| compound | system | theory | remark | hydrogenation energy of the interface relative to the stoichiometric one, referenced to H₂ at 0 K, uncorrected [eV per H added] |
|---|---|---|---|---|
| polar Pca2_1 HfO₂(111) slab between the (0001) faces of two ruthenium electrodes shorted together | 6 cation planes thick, hcp Ru strained to fit the film, abrupt single-domain model, polarization counted from cubic fluorite, with 1/2 H added for each outermost cation at its top interface, polarized toward the top interface | PBEsol on r2SCAN+rVV10 geometries | not checked against measurements; includes any change in the interface's reconstruction | -0.60 |